Calculated properties

Task: estimate the vdW-DF result for trigonal NbSnS3Se in P3m1, No. 156 (fixed NbPtS3Se cell).
Answer: density of states within about 0.2 eV of the Fermi level 0.367 states/eV per atom

Q: What does r²SCAN give for monoclinic NbCrTi4Si2C8 in Pm, No. 6?
A: The calculated band gap is 0.0 eV.

Task: estimate the optB88-vdW result for monoclinic Ca2Au2Ga3Al in Cm, No. 8 (+3.6% strain along the [100] axis, no transverse cell relaxation).
Answer: density of states within about 0.2 eV of the Fermi level 0.299 states/eV per atom

Task: estimate the PBEsol result for rhombohedral BSiSbN4 in R3, No. 146.
Answer: hole mass (harmonic mean over directions) 1.500 m_e

Q: What does M11 give for hexagonal Bi2Si3O9 in P63/m, No. 176 (-2.4% uniaxial deformation along [1-100])?
A: The calculated band gap is 10.5 eV.

Task: estimate the HSE06+D3(BJ) result for triclinic C18H12N6NiS4 in P-1, No. 2 (pressure: 1 GPa).
Answer: calculated band gap 2.1 eV

Q: What does r²SCAN give for cubic MnTaMoIr in P-43m, No. 215 (remark: doubtful)?
A: The bulk modulus is 215 GPa.

Task: estimate the r2SCAN+D3(BJ) result for Bi2Te3-type In2Te3 (pressure: 1 GPa).
Answer: density of states within about 0.2 eV of the Fermi level 0.216 states/eV per atom